First-principles data

NaGaIn2F6 (R-3m) | PET-MAD-S 1.6 (machine-learned potential) | G_VRH 18.25 GPa | VRH-averaged elastic modulus E 49.11 GPa | Poisson's ratio (Voigt–Reuss–Hill average) 0.345 | polycrystalline longitudinal sound velocity 3.983 km/s | polycrystalline transverse sound velocity 1.935 km/s | Debye temperature (elastic) 263.3 K
Mg2SnGeN4 (Pmn2_1) | PET-OMat-S+D3(BJ) (machine-learned potential) | G_VRH 73.12 GPa | VRH-averaged elastic modulus E 186.4 GPa | Poisson's ratio (Voigt–Reuss–Hill average) 0.275 | polycrystalline longitudinal sound velocity 7.004 km/s | polycrystalline transverse sound velocity 3.903 km/s | Debye temperature (elastic) 553.2 K
SnGe2SiSe8 (P-4) | MACE-MPA-0 (machine-learned potential) | G_VRH 10.43 GPa | VRH-averaged elastic modulus E 25.84 GPa | c11 29.18 GPa | c12 1.90 GPa | c13 15.53 GPa | c33 32.34 GPa
Hf4CB3 (Pm-3m) | SevenNet-l3i5 (machine-learned potential) | G_VRH 117.8 GPa | VRH-averaged elastic modulus E 295.1 GPa | c11 494.7 GPa | c12 50.07 GPa | c44 74.83 GPa | Poisson's ratio (Voigt–Reuss–Hill average) 0.252
SnSi3S4Te4 (P1) | PET-OMAD-S+D3(BJ) (machine-learned potential) | G_VRH 12.41 GPa | VRH-averaged elastic modulus E 30.97 GPa | maximum zone-centre vibrational frequency of the computational cell 542.7 cm⁻¹ | Poisson's ratio (Voigt–Reuss–Hill average) 0.248
CaPdAs2O6 (R3) | MACE-MPA-0 (machine-learned potential) | G_VRH 21.63 GPa | VRH-averaged elastic modulus E 58.33 GPa | c11 114.7 GPa | c12 58.96 GPa | c13 40.63 GPa | c33 82.08 GPa
Ag2CdSnTe4 (I-42m) | DFT (PBEsol) | G_VRH 13.41 GPa | VRH-averaged elastic modulus E 36.56 GPa | c11 55.40 GPa | c12 39.28 GPa | c13 39.30 GPa | c33 55.03 GPa
Y2SnSe (R-3m) | PET-OMat-S (machine-learned potential) | G_VRH 27.03 GPa | VRH-averaged elastic modulus E 70.29 GPa | c11 85.71 GPa | c12 44.06 GPa | c13 43.06 GPa | c33 96.05 GPa